Computed values

Task: estimate the HSE06 on r2SCAN geometries result for an H atom (neighbours In at 1.76 Å (which has 5 O); nearest O at 2.65 and 2.67 Å) at interstitial H (charge -1; as H on metal; nearest metals In at 1.8 Å, Ga at 2.9 Å, Ga at 3.0 Å, Ga at 3.2 Å and Ga at 3.3 Å) in amorphous In-Ga oxide (In:Ga = 1:1) (remark: such values missed their lab check, which had only other elements; a learned potential made the glass; usually not the lowest form at this charge).
Answer: C_Q (e²qQ/h) of ²H 0.055 MHz and η_Q 0.10

Q: What does r2SCAN give for an H atom (of a hydroxyl; nearest O at 1.013 and 1.57 Å; its O has Ga at 1.83 Å (which has 4 O), Ga at 1.92 Å (5 O)) at interstitial H (charge +1; as a hydroxyl; nearest metals Zn at 2.5 Å, Ga at 2.5 Å, Ga at 2.5 Å, Ga at 2.6 Å and Zn at 2.8 Å) in amorphous Ga-Zn oxide (Ga:Zn = 1:1) (remark: such values missed their lab check, which had only other elements; a learned potential made the glass; includes a lasting rearrangement of the glass)?
A: The C_Q (e²qQ/h) of ²H is 0.162 MHz and the η_Q is 0.16.

Task: estimate the LAK on r2SCAN geometries result for an H atom (neighbours In at 1.81 Å (which has 4 O), Zn at 1.94 Å (3 O), Zn at 2.20 Å (4 O); nearest O at 2.57 and 2.64 Å) at an O vacancy holding two H (charge +2; as one H on metal and a hydroxyl; the missing O was bonded to 1 In and 3 Zn; nearest metals In at 1.9 Å, Zn at 2.2 Å, Zn at 2.2 Å, Zn at 2.3 Å and In at 3.3 Å) in amorphous In-Zn oxide (In:Zn = 1:3) (remark: such values missed their lab check, which had only other elements; a learned potential made the glass).
Answer: C_Q (e²qQ/h) of ²H 0.047 MHz and η_Q 0.51

Task: estimate the LAK on r2SCAN geometries result for an H atom (neighbours Ga at 1.67 Å (which has 3 O), Ga at 1.73 Å (3 O); nearest O at 2.53 and 2.65 Å; H at 2.05 Å) at an O vacancy holding two H (charge 0; as two H on metals; the missing O was bonded to 3 Ga; nearest metals Ga at 1.8 Å, Ga at 2.1 Å, Ga at 2.2 Å, Zn at 3.4 Å and Ga at 3.5 Å) in amorphous ternary oxide containing gallium and zinc in a mole ratio of 2 to 1 (remark: such values missed their lab check, which had only other elements; a learned potential made the glass).
Answer: C_Q (e²qQ/h) of ²H 0.097 MHz and η_Q 0.04

Task: estimate the r2SCAN result for an H atom (of a hydroxyl; nearest O at 0.984 and 1.94 Å; its O has In at 2.23 Å (which has 6 O), In at 2.26 Å (5 O), In at 2.40 Å (6 O)) at interstitial H (charge +1; as a hydroxyl; nearest metals Ga at 2.5 Å, In at 2.6 Å, In at 2.6 Å, In at 2.8 Å and Zn at 3.2 Å) in amorphous oxide with a metal composition of In:Ga:Zn = 2:3:1 (remark: such values missed their lab check, which had only other elements; a learned potential made the glass; includes a lasting rearrangement of the glass).
Answer: C_Q (e²qQ/h) of ²H 0.241 MHz and η_Q 0.06

Q: What does HSE06 on r2SCAN geometries give for an H atom (of a hydroxyl; nearest O at 0.991 and 1.66 Å; its O has Zn at 1.98 Å (which has 3 O), In at 2.30 Å (6 O), Zn at 2.40 Å (5 O)) at interstitial H (charge -1; as a hydroxyl; nearest metals Zn at 2.3 Å, In at 2.5 Å, Zn at 2.5 Å, Zn at 2.7 Å and In at 3.0 Å) in amorphous ternary oxide containing indium and zinc in a mole ratio of 1 to 1 (remark: such values missed their lab check, which had only other elements; a learned potential made the glass; it may ionize in a larger cell; metals trap two of the electrons, and in HSE06 such forms are almost never as stable as charge +1; includes a lasting rearrangement of the glass)?
A: The C_Q (e²qQ/h) of ²H is 0.211 MHz and the η_Q is 0.13.

Q: What does HSE06 on r2SCAN geometries give for an H atom (neighbours Zn at 1.63 Å (which has 3 O), Zn at 1.67 Å (3 O); nearest O at 2.41 and 2.85 Å) at an O vacancy with one H 3.4 Å away (charge -1; as H on metal; the missing O was bonded to 1 Ga and 2 Zn; the metals nearest to the vacant site are Zn at 1.6 Å, Zn at 1.7 Å, Zn at 2.1 Å, Zn at 2.2 Å and Zn at 3.3 Å) in amorphous oxide with a metal composition of In:Ga:Zn = 1:1:4 (remark: such values missed their lab check, which had only other elements; a learned potential made the glass; it may ionize in a larger cell; metals trap two of the electrons, and in HSE06 such forms are almost never as stable as charge +1; includes a lasting rearrangement of the glass)?
A: The C_Q (e²qQ/h) of ²H is 0.082 MHz and the η_Q is 0.20.

Q: What does LAK on r2SCAN geometries give for an H atom (of a hydroxyl; nearest O at 0.995 and 1.69 Å; its O has Ga at 1.87 Å (which has 4 O), Ga at 2.15 Å (5 O), In at 2.34 Å (6 O)) at interstitial H (charge +1; as a hydroxyl; nearest metals Ga at 2.2 Å, Zn at 2.4 Å, Ga at 2.7 Å, In at 2.8 Å and In at 2.9 Å) in amorphous oxide with a metal composition of In:Ga:Zn = 1:4:1 (remark: such values missed their lab check, which had only other elements; a learned potential made the glass)?
A: The C_Q (e²qQ/h) of ²H is 0.204 MHz and the η_Q is 0.06.